Calculated properties

| Crystal | Space group | Case | Functional | Remark | Atomic volume [Å³/atom] |
|---|---|---|---|---|---|
| FeMnNi3 | Cmcm | at 10 GPa | MACE-MPA-0 (machine-learned potential) | doubtful: it relaxed to a cell whose proportions differ from the given one's by over 8% | 10.9 |
| CrSi2-type Al<sub>2</sub>W | - | - | SG4 | - | 15.1 |
| Cu<sub>3</sub>Pt<sub>6</sub>WMo<sub>2</sub> | Cmmm | -1% biaxial strain in the (001) plane | EAM (force field) | - | 14.4 |
| Pd7Hg | Fm-3m | - | WC | - | 15.3 |
| CdCu<sub>2</sub>O<sub>4</sub> | I4<sub>1</sub>/a | - | HSE06 | - | 10.8 |
| SnIr<sub>3</sub>Ca<sub>2</sub> | R-3m | - | PBEsol | - | 18.8 |
| C<sub>4</sub>H<sub>6</sub>Se<sub>2</sub> | Fdd2 | - | PET-OMAD-S+D3(BJ) (machine-learned potential) | - | 12.1 |
| NbBaS<sub>3</sub> | Pm-3m | - | AM05 | - | 22.7 |
| SnS2 | R-3m | +2.4% uniaxial strain along [1-100] | LDA | - | 22.6 |
| Au2InBi2 | P63/mmc | at 8 GPa | PET-OMat-S (machine-learned potential) | - | 24.5 |
| C<sub>6</sub>H<sub>22</sub>Br<sub>4</sub>N<sub>2</sub>Sn | P-1 | at 2 GPa | r2SCAN+D3(BJ) | - | 10.2 |
| InCuI<sub>4</sub> | C2/m | at 4 GPa | LDA | - | 28.2 |
| FeRuSrO<sub>6</sub> | P-31c | -1.5% biaxial strain in the (0001) plane | HSE06 | - | 12.8 |
| Ir<sub>3</sub>FeMn<sub>4</sub> | I4/mmm | - | HSE06 | doubtful | 14.7 |
| BiSbS<sub>4</sub> | P1 | P1 order with 50% unlike pairs | HSE06+D3 | - | 24.4 |
| ordered Sn<sub>0.5</sub>Ge<sub>0.5</sub>Si<sub>2</sub>N<sub>4</sub> | Pm | +0.5% uniaxial strain along [100] | r2SCAN | - | 11.6 |